Simulation summary

## rearranged form of bare monoclinic HfO2(001), after replacing 8.5 O per nm² by S, 1.05 nm² slab cell
r2SCAN+rVV10 results
remark: a rebuilt layer, which a real surface needn't reach
highest occupied energy level in the top half of the slab with respect to vacuum: -7.13 eV
conduction band edge of the slab's upper half on the absolute (vacuum) scale: -4.70 eV

## β-Si3N4(0001) with 6.0 OH per nm² and 6.0 NH per nm², after exchanging 0.7 OH per nm² for F, 1.50 nm² slab cell
HSE06//r2SCAN+rVV10 results
remark: the starting surface has a lower form
highest occupied energy level in the top half of the slab with respect to vacuum: -7.39 eV
conduction band edge of the slab's upper half on the absolute (vacuum) scale: -1.24 eV